{"compound": "beta-gallium(III) oxide", "space_group": "C2/m", "system": "gallium vacancy defect next to magnesium incorporated on the gallium sublattice, Ga sites with 4 O ligands, mean bond length 1.84 Å, and 4 O ligands, mean bond length 1.84 Å, net spin moment 2 μB when the charge is +2 and 1 μB when it is +1", "method": "DD-r2SCAN", "remark": "the same atoms are lower as another defect; such values missed their lab check", "vertical emission energy if radiative (electron capture at charge +2) [eV]": 2.65, "vertical photoionization energy (electron release from charge +1) [eV]": 5.54}
{"compound": "α-Al2O3", "space_group": "R-3c", "system": "interstitial Fe, net spin 2 μB at charge +2 and 3 μB at charge +1, in a metastable form at charge +2", "method": "DD-r2SCAN", "remark": "a lower electronic state was found; such values missed their lab check", "vertical emission energy if radiative (electron capture at charge +2) [eV]": 3.50, "vertical photoionization energy (electron release from charge +1) [eV]": 6.49, "vertical emission energy if radiative (hole capture at charge +1) [eV]": 3.66, "vertical photoionization energy (hole release from charge +2) [eV]": 6.65}
{"compound": "bixbyite yttria", "system": "zinc incorporated on the yttrium sublattice, Y site in a shell of 6 O, mean radius 2.28 Å, charge states -1 and -2 with net moments of 0 μB and 1 μB respectively", "method": "HISS", "remark": "it has rearranged away from the named sites; one charge is never the lowest (negative U); the host also self-traps holes; such values missed their lab check", "vertical emission energy if radiative (hole capture at charge -2) [eV]": 4.44}
{"compound": "rutile GeO2", "space_group": "P42/mnm", "system": "Os on Ge's site, net spin 0 μB at charge +2 and 1 μB at charge +1", "method": "DFT-HSE06", "remark": "such energies were too low in their lab check", "vertical emission energy if radiative (electron capture at charge +2) [eV]": 2.19, "vertical photoionization energy (electron release from charge +1) [eV]": 3.69, "vertical emission energy if radiative (hole capture at charge +1) [eV]": 0.08, "vertical photoionization energy (hole release from charge +2) [eV]": 1.58}
{"compound": "wurtzite zinc(II) oxide", "space_group": "P63mc", "system": "zinc vacancy defect next to gallium incorporated on the zinc sublattice, M_tot = 1 μ_B at q = 0, M_tot = 0 μ_B at q = -1", "method": "HISS", "remark": "such values missed their lab check", "vertical emission energy if radiative (electron capture at charge 0) [eV]": 1.05, "vertical photoionization energy (electron release from charge -1) [eV]": 3.05, "vertical emission energy if radiative (hole capture at charge -1) [eV]": 0.41, "vertical photoionization energy (hole release from charge 0) [eV]": 2.41}
{"compound": "m-zirconium dioxide", "system": "carbon interstitial, N↑ − N↓ equivalent to 0 μB at q = +4 and 1 μB at q = +3, higher-lying local minimum at q = +3", "method": "DD-r2SCAN", "remark": "one charge is never the lowest (negative U); such values missed their lab check", "vertical emission energy if radiative (electron capture at charge +4) [eV]": 0.96, "vertical photoionization energy (electron release from charge +3) [eV]": 4.76}
{"compound": "m-hafnia", "system": "silicon incorporated on the hafnium sublattice next to niobium incorporated on the hafnium sublattice, M_tot = 1 μ_B at q = -2, M_tot = 2 μ_B at q = -3", "method": "DFT-HSE06", "remark": "may be a broken-symmetry spin state; the pair isn't bound at some charges; the host also self-traps holes; such energies were too low in their lab check", "vertical emission energy if radiative (hole capture at charge -3) [eV]": 4.15}
{"compound": "HfZrO4", "space_group": "Pc", "system": "Al on Zr's site, net spin 1 μB at charge 0 and 0 μB at charge -1", "method": "DD-r2SCAN", "remark": "the same atoms are lower as another defect; the host also self-traps holes; such values missed their lab check", "vertical emission energy if radiative (hole capture at charge -1) [eV]": 0.09, "vertical photoionization energy (hole release from charge 0) [eV]": 3.01}